{"formula": "Au1 Co1 Sn4", "case": "(101̄0) thin film, parent-cubic {211} orientation, thickness of about 8 Å, with replacement of the outermost tin by bismuth", "xc": "BEEF-vdW", "remark": "doubtful: a label or description may not fit the structure that was computed", "near-Fermi-level density of states (DOS, window half-width ≈ 0.2 eV) [states/eV per atom]": 0.533}
{"formula": "Ga4 Mg1 V2", "sg": "#139", "case": "neutral Va_Ga, supercell size: 28 atoms", "xc": "HSE06 hybrid DFT", "near-Fermi-level density of states (DOS, window half-width ≈ 0.4 eV) [states/eV per atom]": 0.345}
{"formula": "Al1 Ga1 In1 P3", "sg": "#8", "xc": "DFT (PBEsol)", "volume per atom [A^3/atom]": 22}
{"formula": "Al2 Fe1 Mn1(100) slab", "sg": "#119", "case": "film 3.6 angstroms in thickness", "xc": "DFT-LDA", "near-Fermi-level density of states (DOS, window half-width ≈ 0.2 eV) [states/eV per atom]": 0.594, "spin polarization around the Fermi energy [%]": 33.92, "maximum local spin moment [Bohr magnetons]": 2.355}
{"formula": "Al1 In1 Se3", "sg": "#160", "xc": "r2SCAN+D3(BJ)", "bulk modulus B0 [GPa]": 37}
{"formula": "D022 VAl₃", "case": "Sb_Al (site 2 of 2), on 1 of 27 sublattice sites", "xc": "HSE06 hybrid DFT", "remark": "doubtful: the average over energy may be far from the value at the Fermi level itself, and can even change the other way", "near-Fermi-level density of states (DOS, window half-width ≈ 0.4 eV) [states/eV per atom]": 0.191}
{"formula": "orthorhombic Sb2Se3", "sg": "Pnma", "case": "I substituting for Se (3-fold site), 1 in 24", "xc": "r2SCAN+rVV10", "remark": "doubtful: it includes the strain energy of another functional's geometry", "substitutional energy [eV]": 0.3}
{"formula": "Ce1 Mg2 Si2", "sg": "#123", "xc": "optB88-vdW+U", "net magnetization [Bohr magnetons per atom]": 0.1}
{"formula": "Al6 Cu3 Rh1(112̄0) slab", "sg": "#156", "case": "film 8.3 angstroms in thickness", "xc": "HSE06 hybrid DFT", "remark": "doubtful", "near-Fermi-level density of states (DOS, window half-width ≈ 0.2 eV) [states/eV per atom]": 0.199}
{"formula": "Mo2 S1 Te7 V2", "sg": "#156", "case": "Ta_V (6-fold site), on 1 of 6 sublattice sites", "xc": "PBEsol+DMFT", "largest persistent d-electron local moment in the paramagnet [Bohr magnetons]": 1.026, "largest instantaneous d-shell magnetic moment [Bohr magnetons]": 2.097}
{"formula": "Fe3 Mn5", "sg": "#65", "case": "neutral v_Fe (next to 4 Fe and 8 Mn), 32-site supercell, μ_Mn at the Mn-rich limit", "xc": "r2SCAN meta-GGA", "remark": "doubtful: the cell may not be fully relaxed", "E_form [eV]": 2.1}
{"formula": "NaCl-type InTe", "xc": "optB88-vdW", "near-Fermi-level density of states (DOS, window half-width ≈ 0.4 eV) [states/eV per atom]": 0.491}
{"formula": "Au3 K1 Sn3(100) slab", "sg": "#59", "case": "film 11.6 angstroms in thickness", "xc": "HSE06 hybrid DFT", "near-Fermi-level density of states (DOS, window half-width ≈ 0.2 eV) [states/eV per atom]": 0.311}
{"formula": "Cr2 Mn3 Rb1 S8", "sg": "#12", "xc": "HSE06 hybrid DFT", "remark": "doubtful: the run may have ended in a false, metastable or unconverged electronic or spin state", "calculated E_gap [eV]": 0.0}
{"formula": "Ag7Al", "sg": "Fm-3m", "xc": "TM", "remark": "doubtful", "near-Fermi-level density of states (DOS, window half-width ≈ 0.4 eV) [states/eV per atom]": 0.252}
{"formula": "Al4 Co1 Ge2 Y2(101) slab", "sg": "#139", "case": "film 8.0 angstroms in thickness", "xc": "DFT (PBEsol)", "near-Fermi-level density of states (DOS, window half-width ≈ 0.2 eV) [states/eV per atom]": 0.630}